Calculations on the gas-phase ion-pair formation e⁻ + SO(OH) → SO⁺ + OH⁻ + e⁻ with PBE0-D3(BJ)//ωB97X-D3(BJ) (remark: not checked against measurements) yield a thermochemical threshold energy at 0 K of 11.81 eV.

With RPBE//rev-vdW-DF2, we obtain for MoOF* → MoF* + O* on Mo(110) precovered with 7.1 N/nm² (cell cross-section 1.12 nm^2) (remark: the barrier may be too high, as the path starts above the reactants' lowest state; the saddle has no imaginary mode on a rigid slab) an energy of the transition state less that on the clean surface, both relative to the gas of 0.45 eV.

Calculations on the conversion of [Si(OH)3(BH3)]⁻ and CH3C(O)OOH to [Si(OH)3(OBH3)]⁻ and CH3COOH in water (non-ionized species at 1 mol·L⁻¹ in pure water, solvent not modeled explicitly) with LC-ωPBE-D3(BJ)/SMD//B3LYP-D4 (remark: checked against only a few measurements) yield a Gibbs energy of reaction at 25 °C of -482.0 kJ/mol.

With PBE0-D3(BJ)/SMD//B3LYP-D4, we obtain for the aqueous cleavage of the Si-O bond of Si(OSiH3)(OH)2-OSiH3 (a cluster model of SiO2) by HF (3 further explicit waters, etchant at 1 mol/L, associative path) (remark: this method missed its lab check; in ωB97M-V/SMD it lies below a neighboring minimum, so is no barrier from that side) a Gibbs energy of the second transition state relative to the separated reactants (H transfer, 25 °C) of 43.8 kJ/mol.

With harmonic transition-state theory on optB88-vdW//rev-vdW-DF2, we obtain for the reaction SiCl3N(CH3)2* → N(CH3)2* + SiCl3* on Si/Ti-terminated C54-TiSi2(131) (axes a < b < c) (remark: the same calculation in rev-vdW-DF2 missed its lab check on barriers; only an estimate, as no saddle converged; further bonds break past the saddle) a log10 of the forward rate constant in s⁻¹ (200 °C) of 3.7, a log10 of the forward rate constant in s⁻¹ (300 °C) of 5.4, a log10 of the forward rate constant in s⁻¹ (400 °C) of 6.6, a log10 of the backward rate constant in s⁻¹ (300 °C, per site at unit coverages) of -9.6 and a log10 of the reaction probability per collision from the gas (300 °C) of -2.1.

Calculations on the gas-phase reaction SnCl2 → SnCl + Cl with a collision-limit estimate on r2SCAN-D4//PBE0-D3(BJ) (remark: not checked against measurements; spin-orbit coupling is treated only roughly) yield a log10 of an upper bound on the high-pressure rate constant in s⁻¹ (200 °C) of -26.7, a log10 of an upper bound on the high-pressure rate constant in s⁻¹ (300 °C) of -19.3 and a log10 of an upper bound on the high-pressure rate constant in s⁻¹ (400 °C) of -14.1.

Calculations on an ordered monolayer of the carboxylic acid C3H6O2 (R-COOH → RCOO* + ½ H2, R = ethyl) on clean W(110) (molecular coverage 3.54 nm⁻², 1 per periodic cell) with r2SCAN+rVV10 on rev-vdW-DF2 geometries (remark: not checked against measurements; a carboxylate has bent over, and binds through its carbon too) yield a reaction energy per molecule (from the uncoated surface and the gas, negative if favourable) of -2.39 eV.

Calculations on the etch step (*Si)2(*SiH)SiF + HF(g) → (*Si)(*SiH)SiF2 + *SiH (HF breaking the Si-Si back bond; doped with As; As in place of a subsurface Si, two bonds from the site) on Si(100)-(2×1), with one H on each dimer atom (1.18 nm² cell) with HSE06-D3(BJ)//r2SCAN+rVV10 (remark: a state is metallic, and so sensitive to the k-mesh; its electronic state is in doubt; its k-points omit Γ, so the gap may be too wide) yield a calculated gap of the thin slab with its surface states (before the step) of 0.00 eV and a calculated gap of the thin slab with its surface states (at the transition state) of 0.00 eV.

Calculations on the reaction HfCp(NMe2)3 → C11H22HfN3* + H* (by C-H scission; HfCp(NMe2)3 = (cyclopentadienyl)tris(dimethylamido)hafnium) at a full inhibitor layer of 1,2,4-triazole (bound by triazole → C2H2N3* + ½ H2; 5.4 per nm²) on clean Cu(111) (simulation cell cross-section 1.48 nm²) with r2SCAN+rVV10 (remark: not checked against measurements; the inhibitors move aside, over an unknown barrier) yield a reaction energy (from the separated reactants to the adsorbed products) of -1.50 eV.

Calculations on CH2CO on Ir(111) with detailed balance with unit sticking on optB88-vdW//rev-vdW-DF2 (remark: the same calculation in rev-vdW-DF2 missed its lab check on binding energies) yield a log10 of the desorption rate constant in s⁻¹ (200 °C) of 0.4, a log10 of the desorption rate constant in s⁻¹ (300 °C) of 3.5 and a log10 of the desorption rate constant in s⁻¹ (400 °C) of 5.6.

Calculations on the gas-phase reaction AlMe2(OiPr) + HF → AlMeF(OiPr) + CH4 with PBE0-D3(BJ) (remark: not checked against measurements; the reactants first form a complex; the barrier from the reactants' complex may be much higher) yield an activation enthalpy at 298 K (one step, from separated reactants) of -24.7 kJ/mol and an activation entropy at 298 K and 1 bar (one step, from separated reactants) of -148 J/(mol K).

With DFT (r2SCAN), we obtain for an O atom (bonded to 3 Ga; 3.75 Å from the defect) at an O vacancy (charge +2; the missing O was bonded to 3 Ga; nearest metals Ga at 1.9 Å, Ga at 2.1 Å, Ga at 2.3 Å, Ga at 3.0 Å and Ga at 3.1 Å) in amorphous Ga2O3 (remark: such values missed their lab check; a learned potential made the glass; includes a lasting rearrangement of the glass) a quadrupole coupling C_Q of ¹⁷O of 5.38 MHz and a field-gradient asymmetry η of 0.77.

Calculations on aqueous-phase scission of the gallium–nitrogen bond in Ga(OH)2(H2O)-NHGa(OH)2(H2O) (a molecular model for GaN) by H3PO4 (microsolvated by 3 extra waters, 1 mol/L etchant, metal binds the entering ligand first) with ωB97M-V/SMD//B3LYP-D4 (remark: this method missed its lab check; includes the metal's uptake of water; the metal may hold too few waters; forms with a further bridge, which can be much lower, were left out) yield a Gibbs energy of the reactant complex relative to the separated reactants (25 °C) of -23.0 kJ/mol, a Gibbs energy of the intermediate relative to the separated reactants (with the bond whole and a new group other than water on the metal, 25 °C) of -52.5 kJ/mol, a Gibbs energy of the second transition state relative to the separated reactants (Ga-N breaks and H transfer, 25 °C) of 17.0 kJ/mol and a Gibbs energy of the product complex relative to the separated reactants (25 °C) of -54.9 kJ/mol.

Calculations on the H interstitial in sinoite (disilicon dinitride oxide) (charge -1, atom: O with 2 Si at 1.61 to 1.66 Å, 2.2 Å from the defect) with HSE06 ΔSCF on r2SCAN geometries (remark: such values missed their lab check) yield a core-level O 1s binding-energy shift (relative to the perfect crystal) of -1.49 eV.

Calculations on θ-CuGa2 (space group P4/mmm) (averaged over orientations, single crystal with fully diffuse surfaces) with RPBE + a Boltzmann size-effect model (remark: not checked against measurements; its bulk resistivity comes from a calculation that missed its lab check) yield a thin-film resistivity at 295 K (5 nm thick) of 18.5 μΩ cm, a thin-film resistivity at 295 K (10 nm thick) of 13.9 μΩ cm, a thin-film resistivity at 295 K (20 nm thick) of 11.4 μΩ cm and a thin-film resistivity at 295 K (50 nm thick) of 9.90 μΩ cm.

Calculations on aqueous [Cr(C3H4N2)(H2O)5]³⁺ (octahedral, quartet, ligand bound by 1 ring N, protonated at ring N; ligand, in any protonation state: imidazole) with B3LYP-D4/C-PCM with 12 explicit outer waters yield a mean bond length from Cr to the ligand's ring N of 2.035 Å, a mean bond length from Cr to water of 2.003 Å, a number of hydrogen bonds donated to the outer waters of 10 and a number of hydrogen bonds accepted from the outer waters of 1.